Simulation summary

## TiMoNi$_6$ in #187
PBEsol results
theoretical band-gap energy: 0.0 eV

## LuGa$_2$ in #74
r²SCAN results
V/N: 19 Å3/atom

## SrGe$_2$OF$_4$ in #139
r²SCAN results
ρ$_{calc}$: 4.45 g/cm^3
energy above the convex hull of competing phases: 225 meV atom⁻¹
E$_{coh}$: 4.57 eV per atom

## germanium diphosphide (GeP$_2$) in #26
r²SCAN results
total magnetic moment per atom: 0.0 μB per atom

## HfPb$_2$ in #180
PBEsol results
logarithmic average phonon frequency ω$_{log}$: 8.1 meV
London penetration depth λ$_L$ in the clean limit: 54 nm
superconducting coherence length in the clean limit: 1361 nm
λ⟨ω²⟩: 43 meV²

## AuGa2 in Fm-3m
linear response in PBEsol results
electron-phonon coupling constant λ: 0.52
expt.: electron–phonon coupling constant = 0.442 (fluorite, single crystal, by McMillan's formula, from measured Tc, assuming mu* = 0.1)

## LaCuSiH in #156
r2SCAN+rVV10 results
ρ$_{calc}$: 5.89 g/cm^3
energy above the convex hull of competing phases: 83 meV atom⁻¹
E$_{coh}$: 4.47 eV per atom
DOS(E$_F$): 0.51 per eV per atom

## tetragonal tungsten bronze Sr$_3$TiNb$_4$O$_{15}$ in #100
r2SCAN, an upper bound results
potential well depth ΔE of the polar state: 4.3 meV atom⁻¹
polarization switching barrier: 4.3 meV atom⁻¹